Simulation summary

We ran hybrid DFT (HSE06) on BaSbAsP (space group Cm) and found that its mass density is 5.118 g/cc, its average nearest-neighbour interatomic distance is 2.607 Å, its length of lattice vector a is 12.17 Å, its lattice constant b is 8.307 Å, its lattice parameter c is 5.121 Å and its conventional unit-cell parameter β is 113.8 degrees.

When a neutral missing Zn atom (next to 1 Pt and 2 Zn) in La₃Pt₂Zn₄ (space group C2/m) (relative to the pure elements, supercell of 27 atoms) is calculated with DFT (r2SCAN), the defect formation enthalpy ΔHf is 1.07 eV.

When a neutral missing Ca atom (4-fold site) in Ca₃TaN₃ (space group Cmcm) (28-atom supercell) is calculated with DFT (r2SCAN), the average outward displacement of the defect's nearest neighbors is 0.203 Å and the largest displacement magnitude among host-lattice atoms is 0.468 Å.

When Sn substituting for Ge (site 2 of 4) in Ta5V5Ge6 (space group Amm2) (1 in 12) is calculated with DFT-PBEsol, the density of states within about 0.4 eV of the Fermi energy is 0.711 states/eV per atom.